Calculated properties

r2SCAN meta-GGA predicts that antimony at the coincidence-lattice interface of copper (111) with the titanium-terminated (111) face of TiN (most stable solute position, Γ = 1/0.66 atoms/nm², 4:3 interface supercell, twisted by 30°, TiN lattice strained -2.4% and -2.4%) (remark: an idealized interface, with no sites tried inside the TiN) has a minimum Sb-Cu distance from the solute of 2.51 angstrom, a minimum Sb-Ti distance from the solute of 2.82 angstrom, a Bader charge on the Sb solute atom of -0.46 e and a Voronoi atomic volume of segregated Sb of 13.5 Å^3. r2SCAN meta-GGA predicts that a Zn atom (bonded to 5 O; 3.55 Å from the defect) at an O vacancy (charge 0; the missing O was bonded to 1 In and 2 Ga; nearest metals Ga at 1.5 Å, Ga at 1.7 Å, In at 2.7 Å, Ga at 3.3 Å and Zn at 3.6 Å) in a-InGaZnO (In:Ga:Zn = 3:2:1) (remark: not checked against measurements; a learned potential made the glass; with the core hole its sign may differ) has an initial-state zinc 1s core-electron binding energy minus its mean value in the film without defects of 0.26 eV and an initial-state contribution to the Zn 1s binding energy shift, referenced to the same atom with no defect present of 0.08 eV. r2SCAN+rVV10 predicts that a free-standing (001) slab of monoclinic (P21/c) ZrO2 with 6 cation layers (unpassivated slab, 2×1 in-plane supercell, 1 Al in place of Zr and 1 H interstitial per 54 Å², dopants in the second cation plane) (remark: this method missed its lab check) has an Al segregation energy with respect to the middle of the slab (negative values favor segregation) of -0.831 eV per Al. r2SCAN meta-GGA gives F-43m InSb containing 4.5×10²⁰ cm⁻³ of Si_In defects (3.12% of In sites) (charge-neutral periodic doping, cell fixed to the undoped r2SCAN+rVV10 lattice, dopant site symmetry -43m) (remark: not checked against measurements) a mean bond distance between the silicon atom and its first neighbours of 2.650 angstrom, a displacement Δr of Si relative to the host lattice site of 0.00 angstrom and a mean radius R_1 of the replaced atom's first coordination shell in the dopant-free host of 2.824 angstrom. LAK on r2SCAN geometries gives a Ga atom (bonded to 4 O; 3.18 Å from the defect) at an O vacancy holding one H (charge -1; as H on metal; the missing O was bonded to 2 Ga and 1 Zn; nearest metals Ga at 1.4 Å, Ga at 2.0 Å, Zn at 2.0 Å, Ga at 3.3 Å and Ga at 3.5 Å) in a-GaZnO (Ga:Zn = 1:1) (remark: such values missed their lab check; a learned potential made the glass; metals trap two of the electrons; includes a lasting rearrangement of the glass) a ⁷¹Ga NMR quadrupolar coupling parameter C_Q of 15.4 MHz. r2SCAN+rVV10 gives the etch step (*N)SiF3 + Cl2(g) → *NCl + SiClF3(g) (Cl2 breaking the last Si-N back bond; once the site has reacted with 2 HF; the site also has a dative bond) on NH2/NH-terminated β-Si3N4(0001) (6.0 NH2/nm², 6.0 NH/nm²) (1.50 nm² slab model) (remark: other bonds change too; the reference surface relaxed to a lower form) a vacuum-referenced energy of the slab's highest occupied state after reaction and desorption of any volatile product of -4.38 eV, an E_LUMO − E_vac of the slab (after the step, any gaseous product desorbed) of -1.38 eV and a change in supercell dipole along the outward surface normal, from the pre-reaction surface to the post-reaction surface free of gaseous products of 0.49 e Å. rev-vdW-DF2 gives AlCl3 adsorbed on the Al/Ni-terminated (110) surface of NiAl at an acetylacetonate precoverage of 2.4 nm⁻² (1.64 nm² cell, acac: acetylacetonate) (remark: this method missed its lab check on clean surfaces) an adsorption energy ΔE_ads (exothermic negative) of -1.74 eV. harmonic transition-state theory on rev-vdW-DF2 gives MoOCl4* dissociation to MoOCl3* + Cl* on the (112) face of Si-terminated tetragonal MoSi2 carrying 6.5 CH3 per nm² (lateral cell area: 1.24 nm²) (remark: this method missed its lab check on clean surfaces' barriers; the surface itself rearranges; the layer rearranges into a higher form than its reference, and a lower one may exist; an adsorbed state may be short-lived; the layer has a lower arrangement that the search missed; the barrier may be too high, as the path starts above the reactants' lowest state; may include a further rebuilding of the surface; may be too fast, as any rise to the separated fragments isn't counted) a log10 of the forward rate coefficient in s⁻¹ at 200 °C of 6.1, a log10 of the forward rate coefficient in s⁻¹ at 300 °C of 7.2 and a log10 of the forward rate coefficient in s⁻¹ at 400 °C of 8.0.